Relaxed structures from a DFT study of Ag on Al's site in ScAl7N8 (Cm)

They can include metastable forms and reference structures, such as a clean host or a free molecule. Learned potentials proposed many of the starting structures, and made any amorphous part.

A periodic cell (AgAl27N32Sc4, charge -2), relaxed in r2SCAN with forces of up to 0.11 eV/Å left:
64
Lattice="-5.0116 6.3218 5.4805 5.0116 6.3218 -5.4805 -5.0257 6.3218 -5.484" pbc="T T T"
Al 0.049 11.046 -8.211
N -0.638 9.486 -7.422
Al -2.533 9.478 -7.346
Ag -2.443 12.641 -7.282
N -0.137 12.645 -7.282
Al -2.532 15.811 -7.345
Al 0.031 6.324 -5.469
N 1.984 6.323 -5.473
Sc 4.975 6.323 -5.469
Al -4.994 9.491 -5.46
N -3.046 9.492 -5.474
Sc 0.001 9.493 -5.487
N 2.067 9.526 -5.516
Al -4.994 15.798 -5.459
N -3.047 15.797 -5.474
N -3.07 12.645 -5.125
Al -2.484 7.895 -4.568
Al 2.535 7.951 -4.552
N -0.623 7.808 -4.55
N -5.61 8.006 -4.492
N -5.605 10.964 -4.49
Al -2.474 11.07 -4.489
N -0.577 11.154 -4.478
Al -2.474 14.22 -4.489
N -5.605 14.325 -4.49
N -5.61 17.284 -4.491
N 1.798 4.483 -2.904
N 1.799 8.161 -2.903
N -3.048 4.691 -2.771
Al -0.008 4.748 -2.773
Al -0.008 7.897 -2.771
N -3.049 7.956 -2.771
Al -4.963 7.921 -2.731
Al -4.98 11.042 -2.74
N -3.082 11.025 -2.673
Al 0.039 11.079 -2.722
Al -4.981 14.248 -2.739
N -3.082 14.265 -2.673
N -0.687 6.322 -1.992
Al -2.602 6.323 -1.857
N -5.649 9.482 -1.943
N -0.634 12.644 -1.935
N -0.542 3.146 -1.812
Al -2.434 3.175 -1.828
Al -2.433 9.471 -1.828
N -0.542 9.5 -1.811
Al -7.455 12.645 -1.822
N -5.538 12.645 -1.835
Al -2.519 12.645 -1.849
Al -4.939 6.323 0.045
Sc 0.007 6.323 -0.035
N -2.944 9.442 -0.035
Sc -5.011 9.475 -0.006
N -8.002 12.645 -0.012
N -2.981 6.322 0.057
Al -2.477 11.017 0.927
Al -7.496 11.072 0.913
N -5.636 11.161 0.929
Al -2.45 4.732 0.959
N -5.589 7.813 1.003
Al -2.45 7.913 0.958
N -3.069 4.793 2.77
Al -4.972 7.888 2.759
N -3.069 7.853 2.77

A periodic cell (AgAl27N32Sc4, atomic moments summing to 1.5 μB), relaxed in r2SCAN with forces of up to 0.11 eV/Å left:
64
Lattice="-5.0116 6.3218 5.4805 5.0116 6.3218 -5.4805 -5.0257 6.3218 -5.484" pbc="T T T"
Al 0.047 11.021 -8.235
N -0.641 9.491 -7.423
Al -2.517 9.457 -7.321
Ag -2.5 12.649 -7.27
N -0.298 12.645 -7.282
Al 0.022 6.324 -5.47
N 1.977 6.323 -5.478
Al -4.993 9.493 -5.461
N -3.043 9.492 -5.468
Sc -0.004 9.488 -5.488
N 2.064 9.514 -5.507
Sc -5.028 12.644 -5.473
Al -4.992 15.794 -5.461
N -3.043 15.796 -5.47
N -3.01 12.643 -5.19
Al -2.487 7.884 -4.564
Al 2.553 7.938 -4.6
N -0.619 7.808 -4.53
N -5.606 8 -4.503
N -5.609 10.966 -4.488
Al -2.467 11.05 -4.472
N -0.581 11.146 -4.48
Al -2.467 14.239 -4.472
N -5.609 14.322 -4.487
N -5.605 17.288 -4.502
N 1.845 4.556 -2.886
N 1.843 8.091 -2.889
Al -0.022 4.746 -2.77
Al -4.966 7.947 -2.755
Al -0.023 7.901 -2.77
N -3.06 4.726 -2.748
N -3.062 7.92 -2.747
Al -4.988 11.044 -2.733
N -3.087 11.021 -2.678
Al 0.03 11.082 -2.724
Al -4.988 14.246 -2.732
N -3.086 14.267 -2.677
N -0.614 6.323 -1.957
N -5.654 9.476 -1.943
Al -2.522 12.643 -1.851
N -0.639 12.644 -1.941
Al -2.436 3.178 -1.825
N -0.53 3.159 -1.822
Al -2.512 6.324 -1.848
Al -7.529 9.511 -1.843
Al -2.437 9.467 -1.823
N -0.531 9.487 -1.821
Al -7.455 12.645 -1.829
N -5.543 12.645 -1.834
N -3.008 6.322 0.021
Sc -5.017 9.479 -0.008
N -2.949 9.453 -0.024
N -7.989 12.644 -0.019
Sc -0.017 12.644 -0.007
Al -4.955 6.323 0.079
Al -2.458 4.73 0.947
Al -2.457 7.915 0.948
Al -2.457 11.031 0.881
Al -7.497 11.082 0.916
N -5.593 7.821 1
N -5.629 11.16 0.95
N -3.076 4.775 2.755
Al -4.981 7.884 2.756
N -3.076 7.872 2.756

A periodic cell (AgAl27N32Sc4, charge +2), relaxed in r2SCAN with forces of up to 0.13 eV/Å left:
64
Lattice="-5.0116 6.3218 5.4805 5.0116 6.3218 -5.4805 -5.0257 6.3218 -5.484" pbc="T T T"
Al 0.043 11.001 -8.254
N -0.639 9.489 -7.43
Al -2.503 9.45 -7.312
Ag -2.506 12.642 -7.273
N -0.379 12.644 -7.262
Al -4.991 9.493 -5.469
N -3.04 9.494 -5.478
Sc -0.001 9.477 -5.495
N 2.072 9.507 -5.51
Al -4.991 15.794 -5.469
N -3.041 15.795 -5.478
N -2.932 12.645 -5.254
Al -2.489 7.882 -4.573
Al 2.571 7.923 -4.639
N -0.615 7.802 -4.53
N -5.6 7.996 -4.514
N -5.597 10.973 -4.498
Al -2.444 11.017 -4.469
N -0.573 11.141 -4.488
N -5.597 14.316 -4.498
Al -2.444 14.272 -4.469
N -5.6 17.291 -4.514
N 1.859 4.608 -2.894
N 1.859 8.035 -2.893
Al -0.044 4.75 -2.779
Al -0.044 7.894 -2.779
Al -4.968 7.965 -2.774
N -3.07 4.736 -2.747
N -3.069 7.907 -2.746
Al -4.989 11.049 -2.736
N -3.084 11.029 -2.698
Al 0.03 11.083 -2.729
Al -4.989 14.239 -2.736
N -3.085 14.261 -2.699
Al -2.495 6.322 -1.85
N -0.59 6.322 -1.948
N -5.65 9.477 -1.95
Al -2.516 12.645 -1.859
N -0.635 12.644 -1.95
Al -2.439 3.175 -1.836
N -0.519 3.167 -1.835
Al -7.514 9.516 -1.831
Al -2.44 9.47 -1.837
N -0.52 9.478 -1.835
Al -7.438 12.644 -1.833
N -5.538 12.644 -1.842
N -3.005 6.322 0.006
Sc -0.013 6.322 0.011
Sc -5.013 9.489 -0.015
N -2.939 9.458 -0.03
N -7.972 12.644 -0.03
Al -4.988 12.644 -0.004
N -3.035 12.644 -0.011
Al -4.946 6.323 0.105
Al -2.441 11.043 0.841
Al -2.45 4.724 0.938
Al -2.45 7.92 0.937
Al -7.5 11.085 0.908
N -5.584 7.825 0.994
N -5.627 11.165 0.951
N -3.074 4.763 2.74
N -3.074 7.881 2.74
Al -4.981 7.883 2.753
Sc -5.009 6.322 5.456

A periodic cell (AgAl27N32Sc4, charge +4), relaxed in r2SCAN with forces of up to 0.62 eV/Å left:
64
Lattice="-5.0116 6.3218 5.4805 5.0116 6.3218 -5.4805 -5.0257 6.3218 -5.484" pbc="T T T"
Al 0.138 11.032 -8.194
N -0.603 9.494 -7.404
Al -2.399 9.219 -7.166
N -0.07 12.646 -7.241
Ag -2.115 13.147 -7.129
Sc -4.899 12.648 -5.588
N -2.995 6.355 -5.498
Al -5.013 15.808 -5.452
N -3.069 15.842 -5.472
N 1.998 6.339 -5.425
Al 0.034 6.35 -5.44
Al -5.03 9.501 -5.436
N -3.055 9.46 -5.44
Sc 0.046 9.511 -5.443
N 2.088 9.518 -5.421
Al -2.465 7.839 -4.514
N -0.609 7.839 -4.511
Al 2.549 7.949 -4.489
N -5.612 8.031 -4.453
N -5.529 11.056 -4.524
N -0.637 11.188 -4.464
N -5.52 14.261 -4.527
N -5.58 17.299 -4.435
Al -2.369 10.714 -4.279
Al -2.376 14.594 -4.314
N 1.864 4.57 -2.804
N 1.772 8.113 -2.779
N -2.895 4.697 -2.727
Al -0.767 4.777 -2.703
Al -4.903 7.999 -2.74
N -3.031 7.999 -2.731
Al -0.082 7.956 -2.728
Al -5.012 11.083 -2.72
N -3.106 11.061 -2.657
Al 0.052 11.133 -2.684
Al -4.993 14.215 -2.739
N -3.101 14.241 -2.677
N 1.68 5.23 -1.86
N -0.759 6.41 -1.885
N -5.657 9.508 -1.919
Al -7.546 9.578 -1.855
N -0.628 12.681 -1.91
N -0.563 3.155 -1.795
Al -2.422 9.489 -1.759
N -0.548 9.557 -1.794
Al -7.452 12.638 -1.82
N -5.54 12.663 -1.801
Al -2.492 12.655 -1.823
Al -2.461 3.098 -1.709
Al -2.703 6.412 -1.744
Sc -0.03 0.043 0.032
Sc -4.983 9.509 0.003
N -2.916 9.463 0.038
Al -4.899 6.332 0.12
N -3.003 6.343 0.125
Al -7.521 11.134 0.845
Al -2.374 11.051 0.763
Al -2.401 4.773 0.978
N -5.638 7.827 1.002
Al -2.387 7.901 0.971
N -5.633 11.177 0.966
N -3.065 4.812 2.758
Al -4.967 7.9 2.783
N -3.059 7.884 2.764

A periodic cell (AgAl27N32Sc4, charge -4), relaxed in r2SCAN with forces of up to 0.47 eV/Å left:
64
Lattice="-5.0116 6.3218 5.4805 5.0116 6.3218 -5.4805 -5.0257 6.3218 -5.484" pbc="T T T"
Al 0.008 11.055 -8.193
Al -2.544 9.476 -7.369
N -0.655 9.498 -7.411
Ag -2.454 12.59 -7.328
N -0.151 12.652 -7.263
Al -2.544 15.796 -7.321
Sc 4.834 6.337 -5.467
N 2.214 6.427 -5.479
Sc 0.017 9.409 -5.477
N -3.012 9.474 -5.482
N 2.088 9.541 -5.483
Sc -4.983 12.619 -5.464
N -3.105 15.782 -5.469
Al -4.955 9.505 -5.394
N -3.016 12.644 -5.142
N -0.588 7.688 -4.577
Al -2.46 7.831 -4.584
Al 2.598 7.995 -4.52
Al -2.431 11.056 -4.513
N -0.537 11.118 -4.512
Al -2.441 14.237 -4.5
N -5.582 14.301 -4.482
N -5.635 17.263 -4.481
N -5.555 8.044 -4.436
N -5.554 10.967 -4.388
N 1.753 4.459 -2.96
N 1.798 8.15 -2.894
Al -0.005 7.849 -2.792
N -3.022 7.926 -2.774
N -3.11 4.677 -2.707
Al -0.058 4.729 -2.738
Al -4.94 7.927 -2.694
N -2.995 11.013 -2.717
Al 0.052 11.062 -2.744
Al -4.99 14.265 -2.734
N -3.078 14.268 -2.676
Al -4.916 11.059 -2.519
N -0.602 12.634 -1.984
N -0.68 6.313 -1.924
N -5.691 9.429 -1.92
Al -2.482 12.64 -1.863
N -5.616 12.741 -1.868
Al -2.434 3.168 -1.798
Al -2.597 6.306 -1.824
Al -2.406 9.452 -1.843
N -0.52 9.48 -1.843
Al -7.492 12.658 -1.802
N -0.54 3.128 -1.747
N -2.834 9.34 -0.06
Al -4.889 12.369 -0.069
Al -0.015 9.46 0.017
Sc -4.943 9.656 -0.028
N -8.108 12.63 -0.012
Al -4.934 6.338 0.063
N -2.974 6.292 0.081
Al -2.55 11.001 0.826
Al -7.616 11.06 0.95
Al -2.407 4.729 1.001
N -5.57 7.837 0.999
Al -2.428 7.874 0.966
N -5.83 11.139 1.088
Al -4.973 7.9 2.74
N -3.066 4.783 2.787
N -3.085 7.859 2.762

A periodic cell (AgAl27N32Sc4, charge -3, atomic moments summing to 0.5 μB), relaxed in r2SCAN with forces of up to 0.37 eV/Å left:
64
Lattice="-5.0116 6.3218 5.4805 5.0116 6.3218 -5.4805 -5.0257 6.3218 -5.484" pbc="T T T"
Al 0.038 11.043 -8.193
N -0.643 9.486 -7.409
Al -2.535 9.47 -7.348
Ag -2.443 12.612 -7.3
N -0.139 12.638 -7.267
Al -2.546 15.792 -7.336
N 2.062 6.345 -5.465
Sc 4.932 6.317 -5.47
Sc 0.011 9.446 -5.473
N -3.03 9.477 -5.47
N 2.079 9.522 -5.494
Sc -4.998 12.625 -5.481
Al -5.009 15.785 -5.46
N -3.069 15.789 -5.467
Al -4.978 9.491 -5.419
N -3.037 12.645 -5.13
N -0.602 7.735 -4.57
Al -2.466 7.86 -4.57
N -5.591 8.004 -4.475
Al 2.555 7.953 -4.532
Al -2.451 11.061 -4.498
N -0.555 11.135 -4.491
Al -2.445 14.227 -4.491
N -5.589 14.31 -4.481
N -5.606 17.27 -4.479
N -5.574 10.958 -4.424
N 1.783 4.466 -2.92
N 1.789 8.141 -2.896
N -3.037 7.939 -2.768
Al -0.014 7.864 -2.782
N -3.072 4.678 -2.733
Al -0.027 4.737 -2.739
Al -4.957 7.906 -2.719
N -3.036 11.014 -2.695
Al 0.042 11.069 -2.728
Al -4.98 14.254 -2.734
N -3.073 14.261 -2.668
Al -4.951 11.032 -2.613
N -5.69 9.428 -1.956
N -0.623 12.641 -1.952
N -0.684 6.316 -1.944
N -5.577 12.694 -1.855
N -0.538 3.133 -1.771
Al -2.429 3.167 -1.807
Al -2.599 6.312 -1.833
Al -2.42 9.461 -1.826
N -0.53 9.485 -1.824
Al -7.471 12.644 -1.813
Al -2.505 12.632 -1.85
N -2.874 9.395 -0.033
Sc -4.972 9.6 -0.048
Al -4.938 12.497 -0.032
N -8.045 12.632 -0.009
Al -4.934 6.335 0.061
N -2.975 6.301 0.076
Al -2.485 10.996 0.902
Al -7.544 11.064 0.94
Al -2.424 4.722 0.985
N -5.567 7.836 0.998
Al -2.438 7.89 0.967
N -5.726 11.164 1.035
Al -4.97 7.896 2.747
N -3.072 4.782 2.781
N -3.074 7.851 2.772

A periodic cell (AgAl27N32Sc4, charge -1, atomic moments summing to 0.8 μB), relaxed in r2SCAN with forces of up to 0.11 eV/Å left:
64
Lattice="-5.0116 6.3218 5.4805 5.0116 6.3218 -5.4805 -5.0257 6.3218 -5.484" pbc="T T T"
Al 0.032 11.021 -8.225
N -0.639 9.48 -7.414
Al -2.529 9.458 -7.341
Ag -2.47 12.644 -7.295
N -0.278 12.644 -7.279
Al 0.028 6.323 -5.46
N 1.982 6.323 -5.472
Al -4.997 9.493 -5.464
N -3.047 9.486 -5.471
Sc 0 9.48 -5.479
N 2.065 9.524 -5.519
Sc -5.017 12.645 -5.489
Al -4.996 15.797 -5.463
N -3.047 15.804 -5.471
N -3.018 12.645 -5.174
Al -2.49 7.886 -4.562
Al 2.537 7.953 -4.567
N -0.626 7.804 -4.528
N -5.61 8.004 -4.5
N -5.608 10.969 -4.489
Al -2.469 11.053 -4.487
N -0.578 11.148 -4.48
Al -2.468 14.237 -4.487
N -5.608 14.32 -4.489
N -5.61 17.285 -4.5
N 1.839 4.495 -2.893
N 1.838 8.151 -2.893
N -3.069 4.726 -2.75
Al 0.015 4.734 -2.771
Al 0.015 7.912 -2.771
Al -4.98 7.945 -2.745
N -3.069 7.919 -2.75
Al -4.986 11.045 -2.734
N -3.085 11.023 -2.683
Al 0.038 11.081 -2.723
Al -4.986 14.244 -2.734
N -3.085 14.266 -2.683
N -0.612 6.323 -1.972
Al -2.508 6.323 -1.853
Al -7.541 9.51 -1.861
N -5.65 9.487 -1.935
N -0.64 12.645 -1.943
Al -2.44 3.18 -1.83
N -0.542 3.152 -1.819
Al -2.44 9.466 -1.83
N -0.542 9.493 -1.819
Al -7.454 12.644 -1.822
N -5.536 12.645 -1.828
Al -2.522 12.645 -1.848
N -3.002 6.323 0.022
N -2.947 9.444 -0.039
Sc -5.012 9.487 0.001
N -8.001 12.645 -0.013
Sc -0.032 12.645 -0.003
Al -4.952 6.323 0.072
Al -2.474 11.015 0.913
Al -7.502 11.082 0.918
Al -2.458 4.73 0.953
N -5.589 7.819 1
Al -2.458 7.916 0.953
N -5.637 11.163 0.952
N -3.07 4.797 2.763
N -3.07 7.848 2.763
Al -4.973 7.887 2.757

A periodic cell (AgAl27N32Sc4, charge +1, atomic moments summing to 2.3 μB), relaxed in r2SCAN with forces of up to 0.15 eV/Å left:
64
Lattice="-5.0116 6.3218 5.4805 5.0116 6.3218 -5.4805 -5.0257 6.3218 -5.484" pbc="T T T"
Al 0.059 11.005 -8.238
N -0.639 9.485 -7.423
Al -2.509 9.422 -7.305
Ag -2.471 12.645 -7.32
N -0.298 12.645 -7.288
Al 0.022 6.323 -5.466
N 1.978 6.323 -5.464
Al -4.998 9.488 -5.46
N -3.046 9.485 -5.468
Sc -0.002 9.486 -5.487
N 2.065 9.507 -5.498
Al -4.998 15.801 -5.46
N -3.045 15.805 -5.468
N -3.01 12.645 -5.259
Al -2.479 7.885 -4.558
Al 2.56 7.935 -4.6
N -0.606 7.812 -4.52
N -5.608 7.997 -4.495
N -5.607 10.968 -4.493
Al -2.456 11.025 -4.488
N -0.584 11.151 -4.488
N -5.607 14.321 -4.493
Al -2.456 14.264 -4.488
N -5.608 17.292 -4.495
N 1.838 4.551 -2.846
Al -0.051 4.737 -2.757
Al -0.051 7.909 -2.756
Al -4.953 7.962 -2.757
N 1.839 8.094 -2.846
N -3.058 4.72 -2.741
N -3.058 7.927 -2.741
N -3.091 11.043 -2.703
Al -4.995 11.053 -2.735
Al 0.025 11.088 -2.726
Al -4.995 14.237 -2.735
N -3.091 14.247 -2.703
N -0.625 6.323 -1.961
N -5.65 9.482 -1.942
N -0.64 12.645 -1.936
N -0.537 3.15 -1.82
Al -2.441 3.163 -1.825
Al -2.519 6.323 -1.849
Al -7.52 9.546 -1.825
Al -2.441 9.483 -1.825
N -0.536 9.496 -1.819
Al -7.453 12.645 -1.826
N -5.544 12.645 -1.829
Al -2.519 12.645 -1.844
N -3.002 6.323 0.018
Sc -0.048 6.323 -0.006
Sc -5.014 9.482 -0.007
N -2.947 9.461 -0.017
N -7.976 12.645 -0.011
Sc -0.005 12.645 -0.006
Al -4.938 6.323 0.085
Al -2.457 4.729 0.948
Al -2.457 7.917 0.948
Al -2.451 11.033 0.88
Al -7.491 11.083 0.923
N -5.595 7.816 0.992
N -5.618 11.156 0.96
N -3.081 4.777 2.751
Al -4.987 7.88 2.755
N -3.08 7.868 2.751

A periodic cell (AgAl27N32Sc4, charge +3, atomic moments summing to 0.7 μB), relaxed in r2SCAN with forces of up to 0.70 eV/Å left:
64
Lattice="-5.0116 6.3218 5.4805 5.0116 6.3218 -5.4805 -5.0257 6.3218 -5.484" pbc="T T T"
Al 0.142 11.018 -8.195
N -0.564 9.473 -7.399
Al -2.4 9.29 -7.223
Al 2.545 9.421 -7.191
N -0.023 12.645 -7.249
Ag -2.113 13.079 -7.059
N -2.997 6.353 -5.493
N -3.041 9.457 -5.454
Al -5.01 15.812 -5.45
N -3.063 15.85 -5.465
Al 0.042 6.348 -5.437
N 2.002 6.333 -5.427
Sc 4.975 6.359 -5.441
Al -5.014 9.5 -5.448
Sc 0.044 9.51 -5.445
N 2.086 9.517 -5.414
Al -2.464 7.849 -4.522
N -0.604 7.838 -4.509
Al 2.542 7.94 -4.476
N -5.617 8.035 -4.454
N -5.52 11.056 -4.536
N -0.643 11.198 -4.466
N -5.5 14.248 -4.541
N -5.581 17.295 -4.433
Al -2.378 10.718 -4.293
Al -2.38 14.578 -4.329
N 1.977 4.5 -2.758
N 1.776 8.094 -2.755
N -2.9 4.679 -2.731
Al -0.713 4.81 -2.691
Al -4.917 8.006 -2.739
N -3.046 8.027 -2.744
Al -0.081 7.957 -2.726
Al -5.006 11.088 -2.729
N -3.099 11.067 -2.663
Al 0.055 11.132 -2.686
Al -4.983 14.205 -2.744
N -3.089 14.233 -2.683
N 1.461 5.282 -1.951
N -0.859 6.452 -1.887
N -5.649 9.522 -1.919
N -0.616 12.684 -1.91
N -0.571 3.162 -1.798
Al -2.778 6.412 -1.758
Al -2.424 9.497 -1.753
Al -7.539 9.559 -1.846
N -0.548 9.561 -1.795
Al -7.448 12.644 -1.817
N -5.534 12.658 -1.799
Al -2.484 12.654 -1.815
Sc 0.13 6.31 -0.172
Sc -4.973 9.517 0.002
N -2.908 9.462 0.048
Al -4.891 6.338 0.123
N -3.007 6.341 0.134
Al -2.403 11.051 0.847
Al -7.515 11.135 0.859
Al -2.396 4.775 0.981
N -5.632 7.832 1.002
Al -2.376 7.893 0.977
N -5.633 11.18 0.973
N -3.06 4.803 2.765
Al -4.955 7.908 2.786
N -3.047 7.877 2.77

A periodic cell (AgAl27N32Sc4, charge -2), relaxed in r2SCAN:
64
Lattice="-5.0116 6.3218 5.4805 5.0116 6.3218 -5.4805 -5.0257 6.3218 -5.484" pbc="T T T"
Al 0.019 11.036 -8.174
N -0.657 9.466 -7.424
Al -2.529 9.474 -7.325
Al -2.459 12.642 -7.304
N -0.55 12.643 -7.297
Al -2.527 15.81 -7.325
N 2.463 6.322 -5.472
Sc -0.015 9.404 -5.474
Al -4.981 9.465 -5.459
N -3.061 9.491 -5.483
N 2.074 9.457 -5.47
N -2.957 12.642 -5.478
Al -4.981 15.82 -5.46
N -3.061 15.793 -5.483
Sc -5.032 12.642 -5.436
Al -2.459 11.06 -4.553
Al -2.459 14.224 -4.553
Al -2.531 7.881 -4.523
Al 2.612 7.918 -4.521
N -5.619 10.931 -4.542
N -0.584 11.142 -4.534
N -5.619 14.354 -4.543
N -5.542 8.024 -4.445
N -5.542 17.261 -4.445
N -0.73 7.994 -4.323
Al -5.011 11.042 -2.777
Al 0.027 11.065 -2.772
Al -5.012 14.244 -2.777
N -3.108 4.728 -2.668
Al 0.015 4.741 -2.691
N 1.936 4.756 -2.721
Al -4.99 7.927 -2.695
N -3.105 7.913 -2.668
Al 0.015 7.898 -2.693
N 1.936 7.884 -2.72
N -3.081 11.045 -2.741
N -3.081 14.241 -2.742
N -5.671 12.643 -2.179
N -0.587 12.642 -2.033
N -0.617 6.32 -1.886
N -5.667 9.496 -1.943
Al -2.468 12.643 -1.865
N -0.53 3.122 -1.79
Al -2.438 3.15 -1.815
Al -2.504 6.32 -1.82
Al -2.436 9.491 -1.816
N -0.528 9.518 -1.791
Al -7.493 12.642 -1.85
Ag -4.858 12.633 -0.064
Al -4.987 6.32 0.023
N -3.034 6.32 0.031
N -2.936 9.505 0.01
Sc -5.025 9.557 0.007
N -8.042 12.642 -0.014
Sc -0.146 12.643 -0.021
Al -2.466 4.71 0.942
N -5.595 7.82 0.946
Al -2.466 7.93 0.941
Al -2.4 11.046 0.958
Al -7.545 11.081 0.958
N -5.745 10.963 1.162
N -3.1 4.727 2.736
Al -4.985 7.897 2.708
N -3.1 7.913 2.735

A periodic cell (AgAl27N32Sc4), relaxed in r2SCAN with forces of up to 0.11 eV/Å left:
64
Lattice="-5.0116 6.3218 5.4805 5.0116 6.3218 -5.4805 -5.0257 6.3218 -5.484" pbc="T T T"
Al -0.025 11.066 -8.207
N -0.668 9.483 -7.448
Al -2.54 9.471 -7.322
Al -2.466 12.643 -7.281
N -0.557 12.643 -7.28
Al -2.539 15.815 -7.323
Al -5.025 9.431 -5.462
N -3.075 9.468 -5.467
Sc -0.015 9.487 -5.497
N 2.053 9.464 -5.475
N -3 12.643 -5.47
N -3.072 15.818 -5.467
Al -5.021 15.854 -5.461
Al -2.486 11.074 -4.55
Al -2.483 14.211 -4.55
N -5.618 7.904 -4.516
Al 2.511 7.902 -4.529
Al -2.448 7.968 -4.468
N -5.638 10.902 -4.544
N -0.608 11.167 -4.499
N -5.636 14.383 -4.544
N -5.618 17.38 -4.516
N -0.64 8.058 -4.292
Al -4.986 10.99 -2.81
Al -4.985 14.295 -2.809
N -3.13 4.733 -2.701
N 1.943 4.759 -2.7
Al -5.037 7.898 -2.726
N -3.131 7.91 -2.7
N 1.942 7.884 -2.699
N -3.083 11.032 -2.739
Al -0.019 11.072 -2.738
N -3.082 14.254 -2.741
Al 0.044 4.735 -2.638
Al 0.044 7.905 -2.638
N -5.591 12.642 -2.241
N -5.678 9.481 -1.968
Al -7.433 12.642 -1.961
N -0.634 6.321 -1.895
Al -2.552 12.643 -1.86
N -0.648 12.642 -1.885
N -0.544 3.128 -1.785
Al -2.451 3.158 -1.813
Al -2.524 6.321 -1.827
Al -2.45 9.484 -1.814
N -0.543 9.512 -1.784
Ag -5.234 12.651 -0.088
Al -4.991 6.319 0.034
N -3.036 6.322 0.029
Sc -5.024 9.476 -0.014
N -2.955 9.501 0.005
Sc -9.849 12.642 -0.031
N -7.659 12.645 -0.02
N -3.063 12.645 -0.006
Sc -0.05 6.319 0.054
Al -2.486 4.706 0.938
Al -2.484 7.936 0.938
N -5.618 7.793 0.982
Al -7.455 10.997 1.012
Al -2.502 11.063 0.951
N -5.649 10.905 1.188
N -3.123 4.748 2.749
Al -5.029 7.89 2.743
N -3.121 7.893 2.749

A periodic cell (AgAl27N32Sc4, atomic moments summing to 1.5 μB), relaxed in r2SCAN with forces of up to 0.13 eV/Å left:
64
Lattice="-5.0116 6.3218 5.4805 5.0116 6.3218 -5.4805 -5.0257 6.3218 -5.484" pbc="T T T"
Al 0.013 11.052 -8.186
N -0.641 9.475 -7.423
Al -2.52 9.469 -7.326
Al -2.447 12.643 -7.292
N -0.542 12.642 -7.292
Sc -0.021 9.44 -5.482
Al -4.984 9.452 -5.468
N -3.039 9.471 -5.47
N 2.049 9.457 -5.475
N -2.961 12.64 -5.474
Al -4.984 15.832 -5.464
N -3.039 15.811 -5.469
Sc -5.037 12.641 -5.418
Al -2.463 11.065 -4.552
Al -2.464 14.215 -4.554
Al -2.528 7.883 -4.505
Al 2.585 7.93 -4.514
N -5.571 7.979 -4.477
N -5.624 10.913 -4.545
N -0.583 11.141 -4.519
N -5.625 14.37 -4.545
N -5.573 17.307 -4.477
N -0.678 7.916 -4.315
Al -4.985 11.007 -2.806
Al 0.025 11.07 -2.759
Al -4.988 14.277 -2.805
N -3.103 4.73 -2.685
N 1.946 4.755 -2.71
Al -4.998 7.91 -2.706
N -3.103 7.91 -2.687
N 1.944 7.885 -2.711
N -3.075 11.04 -2.743
N -3.078 14.247 -2.746
Al 0.043 4.753 -2.641
Al 0.042 7.888 -2.637
N -5.605 12.641 -2.172
N -0.61 12.641 -1.98
N -0.617 6.319 -1.869
N -5.651 9.489 -1.942
Al -7.477 12.642 -1.886
Al -2.49 12.645 -1.891
N -0.531 3.131 -1.805
Al -2.446 3.153 -1.816
Al -2.507 6.321 -1.814
Al -7.529 9.491 -1.843
Al -2.445 9.487 -1.819
N -0.529 9.51 -1.803
Ag -5.027 12.641 -0.093
Al -4.981 6.32 0.025
N -3.033 6.32 0.031
Sc -5.031 9.523 0.001
N -2.961 9.507 0.003
N -7.943 12.641 -0.025
N -2.776 12.644 -0.004
Sc -0.003 12.643 -0.029
Al -2.474 4.711 0.935
Al -2.475 7.931 0.933
N -5.596 7.82 0.96
Al -2.43 11.035 0.965
Al -7.541 11.078 0.977
N -5.692 11.045 1.165
N -3.091 4.736 2.741
Al -4.989 7.892 2.722
N -3.093 7.902 2.739

A periodic cell (AgAl27N32Sc4, charge +2), relaxed in r2SCAN with forces of up to 0.14 eV/Å left:
64
Lattice="-5.0116 6.3218 5.4805 5.0116 6.3218 -5.4805 -5.0257 6.3218 -5.484" pbc="T T T"
Al -0.019 11.076 -8.206
N -0.643 9.487 -7.433
Al -2.53 9.474 -7.329
Al -2.45 12.643 -7.277
N -0.551 12.643 -7.284
Al -2.528 15.812 -7.329
Al -5.007 9.435 -5.467
N -3.042 9.458 -5.464
Sc -0.043 9.466 -5.489
N 2.019 9.458 -5.481
N -2.998 12.643 -5.47
Al -5.006 15.85 -5.467
N -3.041 15.827 -5.465
Sc -5.076 12.643 -5.392
Al -2.479 11.081 -4.556
Al -2.478 14.205 -4.556
N -5.615 7.916 -4.525
Al -2.502 7.931 -4.461
Al 2.521 7.914 -4.529
N -5.647 10.893 -4.531
N -0.597 11.149 -4.51
N -5.646 14.393 -4.531
N -5.615 17.369 -4.525
N -0.634 7.884 -4.287
Al -4.956 10.972 -2.815
Al -4.957 14.315 -2.815
N -3.126 4.738 -2.699
N 1.951 4.761 -2.704
Al -5.03 7.888 -2.725
N -3.126 7.904 -2.699
N 1.951 7.882 -2.703
N -3.074 11.034 -2.748
Al -0.01 11.073 -2.746
N -3.075 14.252 -2.748
Al 0.07 4.774 -2.589
Al 0.07 7.867 -2.589
N -5.577 12.643 -2.188
N -5.653 9.477 -1.952
Al -7.466 12.643 -1.969
Al -2.538 12.643 -1.883
N -0.645 12.643 -1.906
Al -2.47 3.161 -1.816
N -0.551 3.152 -1.817
Al -2.528 6.321 -1.807
N -0.635 6.321 -1.848
Al -2.469 9.481 -1.816
N -0.55 9.49 -1.818
Ag -5.261 12.642 -0.118
Al -4.984 6.321 0.025
N -3.039 6.321 0.038
Sc -5.053 9.497 -0.007
N -2.991 9.506 -0.001
Sc -9.884 12.643 -0.044
N -7.703 12.642 -0.04
N -3.061 12.643 -0.026
Al -2.506 4.702 0.93
Al -2.505 7.94 0.93
N -5.608 7.814 0.97
Al -7.513 11.032 1.019
Al -2.491 11.05 0.951
N -5.646 11.079 1.194
N -3.113 4.741 2.749
Al -5.022 7.891 2.734
N -3.113 7.9 2.749
